r2SCAN0 predicts that Pb3Sr2BaS6 (space group C2/m) has a volume of 28.0 Å³/atom.
HSE06 gives BaSrCdAs2 (space group Cmc21) a volume of 30.7 Å³/atom.
LDA predicts that KNCO (space group R3m) has a volume of 17.8 Å³/atom.
PET-OMat-S (machine-learned potential) predicts that AlZnIr2 (space group I4/mmm) has a volume of 13.8 Å³/atom.
r2SCAN predicts that CdZnSe2 (space group Pmc21) has a volume of 25.6 Å³/atom.
PET-OMAD-S+D3(BJ) (machine-learned potential) predicts that Al6P5As (space group P3m1) (at 1 GPa) has a volume of 20.1 Å³/atom.
PBEsol gives AgAuZr2 (space group P4/mmm) a volume of 19.0 Å³/atom.
vdW-DF3-opt1 predicts that La4CuIn3 (space group Pmm2) has a volume of 29.7 Å³/atom.
r2SCAN predicts that AlB3N4 (space group P-43m) (P = 16 GPa) has a volume of 6.7 Å³/atom.
PET-OMat-S+D3(BJ) (machine-learned potential) predicts that AlCoMn2 (space group F-43m) (biaxially strained by +1.5% in the (110) plane) has a volume of 11.5 Å³/atom.
PBEsol predicts that WSi (space group Amm2) has a volume of 14.7 Å³/atom.
r2SCAN+D3(BJ) predicts that In2Pd3S2 (space group R-3m) has a volume of 18.5 Å³/atom.